Simulation summary

1. YInO3 (P63cm), Sr substituting for Y (site 2 of 2), 1 in 6: r²SCAN lattice constant a 6.351 angstrom, length of lattice vector c 12.31 angstrom, mean distance between the dopant and its 7 nearest neighbours 2.546 angstrom, change in cell volume per atom 2.037 %
2. Pd3Ag2Sn (P2/m), Zn substituting for Pd (next to 6 Ag, 4 Pd and 2 Sn), 1 in 12: r²SCAN lattice constant a 4.757 angstrom, b lattice parameter 5.911 angstrom, length of lattice vector c 7.115 angstrom, mean distance between the dopant and its 12 nearest neighbours 2.851 angstrom, change in cell volume per atom -0.113 %
3. monoclinic AsGa₄N₃ (Cm), Pb on the Ga site (Pb(Ga)) (next to 3 N), site fraction 1/16: r²SCAN lattice constant a 12.62 angstrom, b lattice parameter 3.443 angstrom, length of lattice vector c 5.898 angstrom, mean distance between the dopant and its 3 nearest neighbours 2.272 angstrom, change in cell volume per atom 3.282 %
4. Sr2CaPt8Pd (C2/m): r²SCAN lattice constant a 9.416 angstrom, b lattice parameter 5.436 angstrom, length of lattice vector c 9.464 angstrom
5. orthorhombic LaNO₂Zr (Pnma), P on the N site (P(N)), site fraction 1/8: r²SCAN lattice constant a 5.776 angstrom, b lattice parameter 8.720 angstrom, length of lattice vector c 5.744 angstrom, mean distance between the dopant and its 4 nearest neighbours 2.675 angstrom, change in cell volume per atom 2.717 %
6. monoclinic intermetallic AgSn₂Bi (P2₁/m): PBEsol lattice constant a 4.237 angstrom, b lattice parameter 8.531 angstrom, length of lattice vector c 5.932 angstrom
7. rhombohedral intermetallic VPd₂Au (R3m): r²SCAN lattice constant a 2.772 angstrom, length of lattice vector c 27.34 angstrom, ρ_calc 12.62 g/cm3, average nearest-neighbor distance ⟨d_NN⟩ 2.664 angstrom, smallest interatomic separation 2.628 angstrom
8. CdAs2 (P41212): HSE06 lattice constant a 5.645 angstrom, length of lattice vector c 20.76 angstrom, ρ_calc 5.267 g/cm3, average nearest-neighbor distance ⟨d_NN⟩ 2.483 angstrom, smallest interatomic separation 2.399 angstrom; vs lab value: CdAs2 (tetragonal, I4122): density = 5.8 g/cm³
9. rhombohedral intermetallic AuAg₃In (R3m): r²SCAN lattice constant a 3.007 angstrom, length of lattice vector c 35.53 angstrom, ρ_calc 11.38 g/cm3, average nearest-neighbor distance ⟨d_NN⟩ 2.904 angstrom, smallest interatomic separation 2.872 angstrom
10. monoclinic As₃Ga₇P₄ (Cm): r²SCAN lattice constant a 17.07 angstrom, b lattice parameter 3.921 angstrom, length of lattice vector c 9.597 angstrom
11. SbSe2 (P-3m1): r2SCAN+D3(BJ) lattice constant a 3.846 angstrom, length of lattice vector c 6.169 angstrom, ρ_calc 5.878 g/cm3, average nearest-neighbor distance ⟨d_NN⟩ 2.774 angstrom, mean interlayer spacing ⟨d⟩ 6.169 angstrom
12. hexagonal intermetallic Ca₃PdIn₃Sn₂ (P6̄2m): r²SCAN lattice constant a 7.615 angstrom, length of lattice vector c 4.537 angstrom, ρ_calc 5.892 g/cm3, average nearest-neighbor distance ⟨d_NN⟩ 2.979 angstrom, smallest interatomic separation 2.889 angstrom
13. monoclinic Cd₃Hg₃S₅Te (Cm), Li on the Hg site (Li(Hg)) (next to 4 S), site fraction 1/9: r²SCAN lattice constant a 7.338 angstrom, b lattice parameter 12.64 angstrom, length of lattice vector c 6.931 angstrom, mean distance between the dopant and its 4 nearest neighbours 2.485 angstrom, change in cell volume per atom -1.367 %
14. monoclinic AsGa₃PSb (Pm): r²SCAN lattice constant a 5.724 angstrom, b lattice parameter 4.067 angstrom, length of lattice vector c 12.23 angstrom
15. tetragonal CdHgS₂ (cadmium mercury sulfide) (I4̄2d), In on the Cd site (In(Cd)), site fraction 1/8: r²SCAN lattice constant a 5.923 angstrom, length of lattice vector c 11.85 angstrom, mean distance between the dopant and its 4 nearest neighbours 2.510 angstrom, change in cell volume per atom 1.066 %
16. rhombohedral Ga₅Al₃As₈ (gallium aluminum arsenide) (R3m), Be on the Al site (Be(Al)) (site 2 of 3), site fraction 1/9: r²SCAN lattice constant a 3.999 angstrom, length of lattice vector c 78.12 angstrom, mean distance between the dopant and its 4 nearest neighbours 2.292 angstrom, change in cell volume per atom -1.150 %
17. PbZn3S4 (P-43m), Li substituting for Zn, 1 in 12: r²SCAN lattice constant a 5.684 angstrom, mean distance between the dopant and its 4 nearest neighbours 2.500 angstrom, change in cell volume per atom -0.446 %
18. tetragonal Pb₇SeTe₆ (I4/mmm): r²SCAN lattice constant a 4.590 angstrom, length of lattice vector c 45.38 angstrom
19. cubic MnCo₃Se₄ (manganese cobalt selenide) (P4̄3m), Cu on the Mn site (Cu(Mn)), site fraction 1/4: PBEsol lattice constant a 5.170 angstrom, mean distance between the dopant and its 10 nearest neighbours 2.481 angstrom, change in cell volume per atom -1.299 %
20. triclinic Pb₃CdSn₃Te₇ (lead cadmium tin telluride) (P1): r²SCAN lattice constant a 4.536 angstrom, b lattice parameter 7.827 angstrom, length of lattice vector c 13.62 angstrom
21. monoclinic Al₄Zr₂C₅ (aluminum zirconium carbide) (C2/m), In on the Al site (In(Al)) (site 1 of 2), site fraction 1/12: r²SCAN lattice constant a 5.830 angstrom, b lattice parameter 3.366 angstrom, length of lattice vector c 13.90 angstrom, mean distance between the dopant and its 4 nearest neighbours 2.195 angstrom, change in cell volume per atom 2.228 %
22. double perovskite AlNbO₆Sr₂, Cr on the Nb site (Cr(Nb)), site fraction 1/4: r²SCAN lattice constant a 7.737 angstrom, mean distance between the dopant and its 6 nearest neighbours 1.890 angstrom, change in cell volume per atom -1.914 %
23. trigonal intermetallic Co₂In₃ (P3̄m1), Fe on the Co site (Fe(Co)), site fraction 1/12: r²SCAN (remark: doubtful: the cells may differ in a second way, such as a distortion that only some of them made, so their differences needn't come from the stated change) lattice constant a 4.422 angstrom, length of lattice vector c 5.361 angstrom, mean distance between the dopant and its 11 nearest neighbours 2.761 angstrom, change in cell volume per atom 1.851 %
24. Au2Al (I41/amd): r²SCAN lattice constant a 2.998 angstrom, length of lattice vector c 23.02 angstrom, ρ_calc 13.51 g/cm3, average nearest-neighbor distance ⟨d_NN⟩ 2.675 angstrom, smallest interatomic separation 2.675 angstrom